Simulation summary

Q: What does transition-state theory on RPBE with r2SCAN+rVV10's prefactor give for an adsorbed W monomer on compressively strained Ru(0001) (3%, biaxial) (remark: not checked against measurements)?
A: The hop frequency per pathway in the easiest direction at 25 °C is 230 s⁻¹, the hop frequency per pathway in the easiest direction at 100 °C is 24000 s⁻¹, the hop frequency per pathway in the easiest direction at 250 °C is 4.7e+06 s⁻¹ and the hop frequency per pathway in the easiest direction at 400 °C is 8.9e+07 s⁻¹.

Q: What does transition-state theory on PBEsol with r2SCAN+rVV10's prefactor give for a silver adatom on copper (111) (remark: the same calculation in r2SCAN+rVV10 missed its lab check on barriers; only a scale, as the barrier is under 3 kT)?
A: The hop frequency per pathway in the easiest direction at 25 °C is 2.2e+11 s⁻¹, the hop frequency per pathway in the easiest direction at 100 °C is 3.1e+11 s⁻¹, the hop frequency per pathway in the easiest direction at 250 °C is 4.6e+11 s⁻¹ and the hop frequency per pathway in the easiest direction at 400 °C is 5.8e+11 s⁻¹.

Q: What does transition-state theory on PBEsol with r2SCAN+rVV10's prefactor give for a single Cu adatom on two layers of pseudomorphic Nb on Mo(110) (remark: not checked against measurements; the added element's arrangement is assumed)?
A: The hop frequency per pathway in the easiest direction at 25 °C is 5.3e+07 s⁻¹, the hop frequency per pathway in the easiest direction at 100 °C is 4e+08 s⁻¹, the hop frequency per pathway in the easiest direction at 250 °C is 3.9e+09 s⁻¹ and the hop frequency per pathway in the easiest direction at 400 °C is 1.4e+10 s⁻¹.

Q: What does transition-state theory on PBEsol with r2SCAN+rVV10's prefactor give for a single Pt adatom on a pseudomorphic Pt monolayer on W(110) (remark: not checked against measurements; the added element's arrangement is assumed)?
A: The hop frequency per pathway in the easiest direction at 25 °C is 32000 s⁻¹, the hop frequency per pathway in the easiest direction at 100 °C is 1e+06 s⁻¹, the hop frequency per pathway in the easiest direction at 250 °C is 5.5e+07 s⁻¹ and the hop frequency per pathway in the easiest direction at 400 °C is 5e+08 s⁻¹.